Computed values

Formula	Space group	Method	Remark	ΔEf [eV per atom]	observed
tetragonal SnZnAgTi	#99	LAK	-	0.02	-
orthorhombic ZnLi₂SiS₄	#31	r2SCAN+D4	doubtful: it includes the strain energy of another functional's geometry	-1.23	-
triclinic GaInZnSe₃Te	#1	WC	-	-0.51	-
rhombohedral ZnIr₃Y₂	#166	r2SCAN meta-GGA	-	-0.79	-
cubic ZnPd₂Y	#225	r2SCAN-L	-	-0.70	-
TiSi4C5	Cm	HSE06 hybrid DFT	-	0.57	-
Al3Rh2	P-3m1	DFT (PBEsol)	-	-0.81	-
orthorhombic CGe₅Si₂	#25	HSE06 hybrid DFT	-	0.27	-
rhombohedral ZnFr₄AsP	#160	PET-MAD-S 1.6 (machine-learned potential)	-	-0.46	-
rhombohedral AlGa₃N₂As₂	#160	r2SCAN+rVV10	-	-0.27	-
trigonal Ga₂Cu₃ScO₆	#164	r2SCAN meta-GGA	-	-1.84	-
cubic Cu₃Ta	#221	LAK	-	0.39	-
Rb2YScS4	P2/m	r2SCAN meta-GGA	-	-2.10	-
rhombohedral SrCO₃	#160	DFT (PBEsol)	-	-2.34	SrCO3 (amorphous): formation enthalpy = -281.17 kcal/mol
rhombohedral AlGa₂In₂P₅	#160	r2SCAN meta-GGA	-	-0.47	-
trigonal Cr₂WO₈	#164	rVV10	-	-2.02	-